According to HSE06 hybrid DFT, Ba₂Ca₃Si₂N₆ [#15] has a calculated minimum vertical gap between the valence and conduction bands of 3.07 eV and a calculated SOC-corrected band gap of 2.80 eV.
At the HSE06 hybrid DFT level, the lanthanum actinium phosphide LaAcP₂ [#166] shows a calculated minimum vertical gap between the valence and conduction bands of 0.63 eV and a calculated SOC-corrected band gap of 0.29 eV.
According to HSE06 hybrid DFT, perovskite lanthanum yttriate has a calculated minimum vertical gap between the valence and conduction bands of 6.34 eV.
According to r2SCAN meta-GGA, aluminum orthotantalate [#109] has a calculated minimum vertical gap between the valence and conduction bands of 3.22 eV.
According to HSE06 hybrid DFT, ZnSb2O4 [Pbcn] has a calculated minimum vertical gap between the valence and conduction bands of 3.46 eV.
According to HSE06 hybrid DFT, Tl2GeO3 [R-3m] (no spin) has a calculated minimum vertical gap between the valence and conduction bands of 3.65 eV and a crystallographic density Dx of 6.01 g/cc.
According to HSE06 hybrid DFT, ZnSc2O4 [Fd-3m] has a calculated minimum vertical gap between the valence and conduction bands of 4.89 eV, a crystallographic density Dx of 4.37 g/cc and an energy relative to competing phases of 35 meV atom⁻¹.
According to HSE06 hybrid DFT, Mg3WO6 [Ia-3] has a calculated minimum vertical gap between the valence and conduction bands of 4.95 eV.
In experiments on Ga0.5In0.5Sb (alloy, F-43m), the band gap is 0.34 eV. At the HSE06 hybrid DFT level, the indium gallium antimonide InGaSb₂ [#26] shows a calculated minimum vertical gap between the valence and conduction bands of 0.43 eV and a calculated SOC-corrected band gap of 0.20 eV.
At the HSE06 hybrid DFT level, Cs₈K₄La₄H₃F₂₁ [#2] shows a calculated minimum vertical gap between the valence and conduction bands of 4.33 eV and a calculated SOC-corrected band gap of 4.28 eV.
According to HSE06 hybrid DFT, Nd₂MgZnSb₂O₂ [#115] (remark: 4f levels left out) has a calculated minimum vertical gap between the valence and conduction bands of 1.57 eV and a calculated SOC-corrected band gap of 0.94 eV.
According to HSE06 hybrid DFT, Rb2AgTbCl6 [Fm-3m] (remark: 4f levels left out) has a calculated minimum vertical gap between the valence and conduction bands of 5.60 eV.
At the HSE06 hybrid DFT level, Sr4Ru2O9 [P321] shows a calculated minimum vertical gap between the valence and conduction bands of 2.76 eV and a calculated SOC-corrected band gap of 2.67 eV.
According to HSE06 hybrid DFT, the silver beryllium tin telluride Ag₂BeSnTe₄ [#121] has a calculated minimum vertical gap between the valence and conduction bands of 0.31 eV.
According to HSE06 hybrid DFT, the strontium calcium fluoride Sr₂Ca₃F₁₀ [#166] has a calculated minimum vertical gap between the valence and conduction bands of 8.89 eV.
According to HSEsol, Bi₁₀Ge₄O₂₃ [#1] has a calculated minimum vertical gap between the valence and conduction bands of 3.53 eV, a crystallographic density Dx of 8.22 g/cc and an energy relative to competing phases of 39 meV atom⁻¹.
At the HSE06 hybrid DFT level, the thallium calcium oxide Tl₂Ca₂O₅ [#36] shows a calculated minimum vertical gap between the valence and conduction bands of 2.46 eV, a calculated SOC-corrected band gap of 2.17 eV, a crystallographic density Dx of 7.45 g/cc and an energy relative to competing phases of -2 meV atom⁻¹.
At the r2SCANh level, NbPtAl intermetallic [#216] shows a calculated minimum vertical gap between the valence and conduction bands of 0.73 eV, a calculated SOC-corrected band gap of 0.54 eV, a crystallographic density Dx of 9.54 g/cc and an energy relative to competing phases of 11 meV atom⁻¹.
At the HSE06 hybrid DFT level, the lead tin oxide PbSn₄O₁₀ [#136] shows a calculated minimum vertical gap between the valence and conduction bands of 2.14 eV.
At the HSE06 hybrid DFT level, KHTe₂O₆F₂ [#1] shows a calculated minimum vertical gap between the valence and conduction bands of 3.32 eV and a calculated SOC-corrected band gap of 3.33 eV.
At the HSE06 hybrid DFT level, Tl2SiO5 [C2/c] shows a calculated minimum vertical gap between the valence and conduction bands of 1.72 eV.
According to HSE06 hybrid DFT, Zn₂GeS₄ [#121] has a calculated minimum vertical gap between the valence and conduction bands of 3.62 eV.
At the HSE06 hybrid DFT level, the radium lead sulfide RaPbS₂ [#14] shows a calculated minimum vertical gap between the valence and conduction bands of 2.49 eV.
At the HSE06 hybrid DFT level, Zr2O3Se [P4/nmm] shows a calculated minimum vertical gap between the valence and conduction bands of 2.97 eV.